First-principles data

We ran isotropic Eliashberg theory in r2SCAN on orthorhombic ordered ScSe0.75S0.25 (Cmmm, #65) (spin-orbit: if heavy) and found that its superconducting temperature by isotropic Eliashberg theory is 1.6 K.
When monoclinic ZnAg2O2 (P21/c, #14) is calculated with Boltzmann equation in r2SCAN, the share of the lattice thermal conductivity that is tunnelling between modes at 300 K by the Boltzmann equation in r2SCAN is 13.00 %, the ratio of the best direction's lattice thermal conductivity to the worst's at 300 K by the Boltzmann equation in r2SCAN is 1.67, the lattice thermal conductivity in its worst direction at 300 K by the Boltzmann equation in r2SCAN is 1.71 W/(m K), the mean width of the phonons, as a share of their frequency, at 300 K by the Boltzmann equation in r2SCAN is 2.50 % and the mean lattice thermal conductivity at 300 K by the Boltzmann equation in r2SCAN is 2.24 W/(m K).